{"formula": "monoclinic SmSr2SbO6", "sg": "P21/c", "case": "W dopant on a Sb site", "xc": "r2SCAN with HSE06 band edges", "remark": "further charges may be stable", "ZPL energy for hole capture by the 0 charge state [eV]": 4.18, "reorganisation energy λ for hole capture by a centre of charge 0 [eV]": 0.97, "mean phonon energy Eph for capture of a hole by the 0 charge state [meV]": 84, "lower bound on the HR factor for hole capture at charge 0": 11.6, "classical activation barrier to radiationless hole capture at a centre of charge 0 [eV]": 2.65, "free-to-bound emission peak (radiative hole capture, initial q = 0) [eV]": 3.21}